DFT results

ScCdNi₄ [F-43m], +2% axial strain in the [001] direction / LDA / D(E) averaged from about 0.2 eV below to about 0.2 eV above EF 0.652 states/eV per atom / energy relative to the unstrained structure 2.619 meV per atom / applied uniaxial stress (σ > 0 for tension) 3.543 GPa
ordered Hf₀.₅Zr₀.₅Li [P4mm] / rev-vdW-DF2 / D(E) averaged from about 0.2 eV below to about 0.2 eV above EF 0.651 states/eV per atom / mean Fermi velocity ⟨vF⟩ 2.742 10⁵ m/s
LuZnAl [Imma] / r²SCAN+SOC (remark: doubtful: the average over energy may be far from the value at the Fermi level itself, and can even change the other way) / D(E) averaged from about 0.2 eV below to about 0.2 eV above EF 0.577 states/eV per atom
ScNi2Pb [Fm-3m] / LDA / D(E) averaged from about 0.2 eV below to about 0.2 eV above EF 0.638 states/eV per atom / mean Fermi velocity ⟨vF⟩ 4.017 10⁵ m/s
In₃NPAs [P3m1], under an applied pressure of 2 GPa / SCAN / D(E) averaged from about 0.2 eV below to about 0.2 eV above EF 0.100 states/eV per atom
Mn₅Al₃ [Im-3m] / LDA / D(E) averaged from about 0.2 eV below to about 0.2 eV above EF 0.729 states/eV per atom / degree of spin polarisation around EF 6.16 % / maximum local spin moment 3.162 μB
Al₅P₃NSb [R3m] / r²SCAN+SOC / D(E) averaged from about 0.2 eV below to about 0.2 eV above EF 0.090 states/eV per atom
LaPdSi [P-6m2], +1.2% uniaxial strain along [1-100] / HSE06 / D(E) averaged from about 0.2 eV below to about 0.2 eV above EF 0.573 states/eV per atom / mean Fermi velocity ⟨vF⟩ 4.961 10⁵ m/s / energy relative to the unstrained structure 1.054 meV per atom / applied uniaxial stress (σ > 0 for tension) 1.010 GPa
D019 MoIr₃, +1.5% biaxial strain parallel to (0001), zero out-of-plane strain / LDA / D(E) averaged from about 0.2 eV below to about 0.2 eV above EF 0.584 states/eV per atom
HfTaNbIr [F-43m] / LDA / D(E) averaged from about 0.2 eV below to about 0.2 eV above EF 0.752 states/eV per atom / mean Fermi velocity ⟨vF⟩ 3.745 10⁵ m/s
Hf₆NiPt [Pm-3] / LAK / D(E) averaged from about 0.2 eV below to about 0.2 eV above EF 1.121 states/eV per atom
HfPdGeSi [Pmn2₁] / optB86b-vdW / D(E) averaged from about 0.2 eV below to about 0.2 eV above EF 0.389 states/eV per atom
Pd₃Au [I4/mmm], under an applied pressure of 2 GPa / r2SCAN / D(E) averaged from about 0.2 eV below to about 0.2 eV above EF 1.492 states/eV per atom / mean Fermi velocity ⟨vF⟩ 2.488 10⁵ m/s
Ti₄O [Pm-3m] / r2SCAN / D(E) averaged from about 0.2 eV below to about 0.2 eV above EF 0.697 states/eV per atom
CaRhAl₄Si₂ [P4/mmm] / LDA / D(E) averaged from about 0.2 eV below to about 0.2 eV above EF 0.199 states/eV per atom
SrNiLiGa [R3m] / HSE06 / D(E) averaged from about 0.2 eV below to about 0.2 eV above EF 0.596 states/eV per atom / mean Fermi velocity ⟨vF⟩ 5.011 10⁵ m/s
NbW2Ir3 [P4/mmm] / HSE06 / D(E) averaged from about 0.2 eV below to about 0.2 eV above EF 0.425 states/eV per atom
B2 CoFe [Pm-3m] / mTASK / D(E) averaged from about 0.2 eV below to about 0.2 eV above EF 0.158 states/eV per atom / mean Fermi velocity ⟨vF⟩ 11.75 10⁵ m/s / degree of spin polarisation around EF 46.08 % / maximum local spin moment 3.152 μB; vs lab value: ordered moment 3.05 μB (ordered CsCl type, for Fe, approximate)
BaZn₄La [F-43m] / PBEsol / D(E) averaged from about 0.2 eV below to about 0.2 eV above EF 0.809 states/eV per atom / polarization-averaged intraband plasma energy 4.084 eV / orientation-averaged ρλ product 13.84 10⁻¹⁶ Ω m²
ordered Ta₀.₅Nb₀.₅W [Fm-3m] / LDA / D(E) averaged from about 0.2 eV below to about 0.2 eV above EF 0.582 states/eV per atom / mean Fermi velocity ⟨vF⟩ 8.074 10⁵ m/s
IrAl₅ [Pmmm] / MGGAC / D(E) averaged from about 0.2 eV below to about 0.2 eV above EF 0.338 states/eV per atom
NbVN2 [Pmc21] / r2SCAN / D(E) averaged from about 0.2 eV below to about 0.2 eV above EF 0.124 states/eV per atom
MoAs [P-6m2], -1% axial strain in the [0001] direction / rMS-RPBEl / D(E) averaged from about 0.2 eV below to about 0.2 eV above EF 0.435 states/eV per atom / mean Fermi velocity ⟨vF⟩ 5.621 10⁵ m/s / polarization-averaged intraband plasma energy 5.000 eV / unscreened plasma energy in the basal plane 4.762 eV / Drude ħω_p (c-axis component) 5.443 eV / orientation-averaged ρλ product 12.59 10⁻¹⁶ Ω m²
Nb₂Ru [P-3m1] / HSE06 / D(E) averaged from about 0.2 eV below to about 0.2 eV above EF 0.324 states/eV per atom / Voigt–Reuss–Hill shear modulus 107.7 GPa / E_VRH 281.0 GPa / elastic modulus C11 374.6 GPa / elastic modulus C12 157.6 GPa / elastic modulus C13 185.7 GPa
VPdGa [P-62m] / LAK / D(E) averaged from about 0.2 eV below to about 0.2 eV above EF 0.667 states/eV per atom / degree of spin polarisation around EF 55.33 % / maximum local spin moment 1.741 μB
BaLaCa₂Pt [P4/mmm], using the BaSrCa₂Pt cell parameters / HSE06 / D(E) averaged from about 0.2 eV below to about 0.2 eV above EF 0.570 states/eV per atom
ordered CaSnSb₀.₅P₀.₅ [P4mm] / mBEEF / D(E) averaged from about 0.2 eV below to about 0.2 eV above EF 0.234 states/eV per atom
ordered Si₀.₅Ge₀.₁₂₅Sn₀.₃₇₅ [Pmm2], under an applied pressure of 0.5 GPa / LDA / D(E) averaged from about 0.2 eV below to about 0.2 eV above EF 0.041 states/eV per atom
RhCu₂Al₄ [R-3m] / PBEsol / D(E) averaged from about 0.2 eV below to about 0.2 eV above EF 0.441 states/eV per atom / Voigt–Reuss–Hill shear modulus 46.34 GPa / E_VRH 124.2 GPa / elastic modulus C11 218.7 GPa / elastic modulus C12 110.4 GPa / elastic modulus C13 63.91 GPa
Ru2CdAl3 [Cmmm] / r²SCAN-L / D(E) averaged from about 0.2 eV below to about 0.2 eV above EF 0.337 states/eV per atom
W₂GaC [P6₃/mmc], under an applied pressure of 1.5 GPa / PBEsol / D(E) averaged from about 0.2 eV below to about 0.2 eV above EF 0.526 states/eV per atom
MgAgZn [Imma] / SCAN / D(E) averaged from about 0.2 eV below to about 0.2 eV above EF 0.239 states/eV per atom